Computed values

Task: estimate the r2SCAN result for Sr₂Ti₄O₉F₂ (C2/m, monoclinic).
Answer: vibrational contribution to the free energy at 50 K 64 meV atom⁻¹, vibrational contribution to the free energy at 100 K 63 meV atom⁻¹, vibrational contribution to the free energy at 200 K 53 meV atom⁻¹, vibrational contribution to the free energy at 298 K 36 meV atom⁻¹, vibrational contribution to the free energy at 600 K -54 meV atom⁻¹ and vibrational contribution to the free energy at 1000 K -228 meV atom⁻¹

Q: What does r²SCAN + SOC give for electrons in BaAl₂Si₂ (Cmcm, orthorhombic) (remark: The undoped crystal's own electrons and holes change the coefficient by 10 μV/K or more up to 10²¹ per cm³ at 300 K, up to 10²¹ at 600 K and up to 10²¹ at 900 K, and the second set's often at heavier doping and lower temperature too. Those values hang on the overlap, and on giving electrons and holes the same relaxation time. r2SCAN can close a real gap)?
A: The absolute Seebeck coefficient S(T = 600 K) at doping level N = 1e+18 cm⁻³ is -5 μV K⁻¹, the absolute Seebeck coefficient S(T = 600 K) at doping level N = 1e+19 cm⁻³ is -5 μV K⁻¹, the absolute Seebeck coefficient S(T = 600 K) at doping level N = 1e+20 cm⁻³ is -6 μV K⁻¹ and the absolute Seebeck coefficient S(T = 600 K) at doping level N = 1e+21 cm⁻³ is -6 μV K⁻¹.

Q: What does r2SCAN give for ZnBeS₂ (Pna2₁, orthorhombic)?
A: The high-frequency relative permittivity is 5.22, the vibrational part of the static dielectric constant is 2.74, the n is 2.28, the birefringence Δn is 0.035, the optical reflectivity at photon energies below Eg is 0.153 and the electronic part of the polarisability (αel) is 9.39 Å³ per formula unit.

Task: estimate the r2SCAN result for PrMgPt (P-62m, hexagonal).
Answer: mean Pr on-site force constant 84 N/m, mean Mg on-site force constant 72 N/m and mean Pt on-site force constant 68 N/m